DFT results

Experimentally, S1 Sn1 (Pnma) has a cohesive energy of 682 kJ/mol (heats of formation). Experimentally, S1 Sn1 (herzenbergite, Pnma) has a density of 5.22 g/cm³. With r2SCAN+rVV10, we obtain for S1 Sn1 (space group Ama2, orthorhombic) a density of 5.13 g/cm³, an energy above competing phases of 19 meV/atom and a cohesive energy of 3.77 eV/atom.

With PBEsol+DMFT at 600 K, we obtain for Cr1 Li1 O4 V1 (space group Imma, orthorhombic) a magnetic ions' share of the states at the poorer edge of the gap by DMFT, taken as 0 if there is no gap or a wide band sets it of 78 % and a mean lasting moment of the Cr atoms by DMFT of 2.9 μB.